First-principles data

amorphous In-Ga-Zn oxide (In:Ga:Zn = 1:3:6), O atom (bonded to 1 In, 1 Ga and 2 Zn; 3.50 Å from the defect) at an O vacancy (charge +2; the missing O was bonded to 2 In, 1 Ga and 1 Zn; nearest metals In at 2.0 Å, Zn at 2.2 Å, Ga at 2.3 Å, In at 2.7 Å and Zn at 3.3 Å) by r²SCAN (remark: such values missed their lab check; a learned potential made the glass; includes a lasting rearrangement of the glass) -> quadrupole coupling C_Q of ¹⁷O -2.97 MHz, field-gradient asymmetry η 0.64
amorphous InGaZnO4 (a-InGaZnO4), O atom (bonded to 2 In, 1 Ga and 1 Zn; 3.51 Å from the defect) at interstitial H (charge -1; as a hydroxyl; nearest metals Ga at 2.6 Å, Zn at 2.6 Å, Zn at 2.8 Å, In at 2.9 Å and In at 3.1 Å) by r²SCAN (remark: such values missed their lab check; a learned potential made the glass; metals trap two of the electrons, and in HSE06 such forms are almost never as stable as charge +1) -> quadrupole coupling C_Q of ¹⁷O -1.82 MHz, field-gradient asymmetry η 0.77
amorphous In-Ga-Zn-O (In:Ga:Zn = 1:1:4), O atom (bonded to 1 In and 3 Zn at 1.96 to 2.16 Å), quenched sample no. 4, free of defects by LAK on r2SCAN geometries (remark: such values missed their lab check; a learned potential made the glass) -> quadrupole coupling C_Q of ¹⁷O -2.05 MHz
amorphous In-Ga-Zn oxide (In:Ga:Zn = 2:1:1), O atom (bonded to 3 In and 1 Ga; 2.64 Å from the defect) at an O vacancy holding one H (charge -1; as H on metal; the missing O was bonded to 1 In and 2 Ga; nearest metals Ga at 1.8 Å, In at 2.1 Å, Ga at 2.7 Å, In at 3.2 Å and Zn at 3.3 Å) by HSE06 on r2SCAN geometries (remark: such values missed their lab check; a learned potential made the glass; it may ionize in a larger cell; metals trap two of the electrons, and in HSE06 such forms are almost never as stable as charge +1; includes a lasting rearrangement of the glass) -> quadrupole coupling C_Q of ¹⁷O -2.23 MHz
amorphous In-Ga-Zn oxide (In:Ga:Zn = 1:1:2), O atom (bonded to 1 Ga and 3 Zn; 3.04 Å from the defect) at interstitial H (charge -1; as a hydroxyl; nearest metals Zn at 2.5 Å, Zn at 2.5 Å, Zn at 2.6 Å, Ga at 2.7 Å and In at 2.8 Å) by LAK on r2SCAN geometries (remark: such values missed their lab check; a learned potential made the glass; metals trap two of the electrons, and in HSE06 such forms are almost never as stable as charge +1; includes a lasting rearrangement of the glass) -> quadrupole coupling C_Q of ¹⁷O -1.60 MHz
amorphous In-Ga-Zn oxide (In:Ga:Zn = 3:1:2), O atom (bonded to 2 In and 2 Zn at 2.05 to 2.18 Å), defect-free, quenched sample 4 by r2SCAN with semicore states (remark: such values missed their lab check; a learned potential made the glass) -> quadrupole coupling C_Q of ¹⁷O -1.56 MHz
non-crystalline In-Ga oxide of metal composition In:Ga = 1:1, O atom (bonded to 3 In and 1 Ga; 2.94 Å from the defect) at interstitial H (charge -1; as a hydroxyl; nearest metals Ga at 2.4 Å, Ga at 2.5 Å, In at 2.7 Å, In at 2.7 Å and Ga at 2.7 Å) by r²SCAN (remark: such values missed their lab check; a learned potential made the glass; metals trap two of the electrons, and in HSE06 such forms are almost never as stable as charge +1; includes a lasting rearrangement of the glass) -> quadrupole coupling C_Q of ¹⁷O -3.25 MHz, field-gradient asymmetry η 0.24
amorphous In-Ga-Zn-O (In:Ga:Zn = 2:2:1), O atom (bonded to 2 Ga and 1 Zn; 2.63 Å from the defect) at interstitial H (charge +1; as a hydroxyl; nearest metals Ga at 2.3 Å, Ga at 2.4 Å, Ga at 2.6 Å, Zn at 2.7 Å and In at 2.7 Å) by LAK on r2SCAN geometries (remark: such values missed their lab check; a learned potential made the glass) -> quadrupole coupling C_Q of ¹⁷O 4.66 MHz
amorphous In-Ga-Zn-O (In:Ga:Zn = 5:1:6), O atom (bonded to 1 In and 2 Zn; 3.58 Å from the defect) at interstitial H (charge +1; as a hydroxyl; nearest metals Zn at 2.5 Å, In at 2.5 Å, Ga at 2.6 Å, Zn at 2.7 Å and Zn at 3.0 Å) by LAK on r2SCAN geometries (remark: such values missed their lab check; a learned potential made the glass; includes a lasting rearrangement of the glass) -> quadrupole coupling C_Q of ¹⁷O -4.82 MHz
non-crystalline In-Zn oxide of metal composition In:Zn = 2:1, O atom (bonded to 1 In and 3 Zn; 2.73 Å from the defect) at an O vacancy holding two H (charge 0; as two H on metals; the missing O was bonded to 2 In and 2 Zn; nearest metals In at 2.1 Å, Zn at 2.2 Å, Zn at 2.3 Å, In at 2.3 Å and Zn at 3.3 Å) by HSE06 on r2SCAN geometries (remark: such values missed their lab check; a learned potential made the glass) -> quadrupole coupling C_Q of ¹⁷O -0.89 MHz
non-crystalline In-Zn oxide of metal composition In:Zn = 1:5, O atom (bonded to 3 Zn at 1.89 to 1.93 Å), quenched sample no. 1, free of defects by LAK on r2SCAN geometries (remark: such values missed their lab check; a learned potential made the glass) -> quadrupole coupling C_Q of ¹⁷O 2.81 MHz